Simulation summary

Q: What does harmonic transition-state theory on optB88-vdW//rev-vdW-DF2 give for the dissociation step *CCCHCCHCC → *CCHCCHCC + *C on the (10-15) facet of Ru (remark: the same calculation in rev-vdW-DF2 missed its lab check on barriers; the barrier may be too low, as DFT didn't follow the whole path)?
A: The log10 of the forward rate constant in s⁻¹ (200 °C) is -0.7, the log10 of the forward rate constant in s⁻¹ (300 °C) is 1.6, the log10 of the forward rate constant in s⁻¹ (400 °C) is 3.3 and the log10 of the backward rate constant in s⁻¹ (300 °C, per site at unit coverages) is 1.0.

Task: estimate the harmonic transition-state theory on rev-vdW-DF2 result for the reaction Mo(N(CH3)2)4* → Mo(CH3NCH2)(N(CH3)2)3* + H* on Mo(110) (remark: this method missed its lab check on barriers).
Answer: log10 of the forward rate constant in s⁻¹ (200 °C) 10.1, log10 of the forward rate constant in s⁻¹ (300 °C) 10.6, log10 of the forward rate constant in s⁻¹ (400 °C) 10.9, log10 of the backward rate constant in s⁻¹ (300 °C, per site at unit coverages) -1.4 and log10 of the reaction probability per collision from the gas (300 °C) 0.0